{"formula": "monoclinic HfO2", "sg": "#14", "case": "defect pair of a Sr atom occupying a Hf lattice site and a Si atom occupying a Hf lattice site, charge -1, spin 1/2, about C1 symmetry, nucleus: Hf with 7 O at 1.99 to 2.27 Å, 2.16 Å from the atom with the most spin", "xc": "PBEsol on HSE06 geometries", "remark": "this charge is never the stable one; the isotropic part lacks core polarization", "Hf-177 isotropic HFCC [MHz]": -14.2, "¹⁷⁷Hf dipolar HFC A_dip (A∥ = A_iso + 2A_dip) [MHz]": -0.54}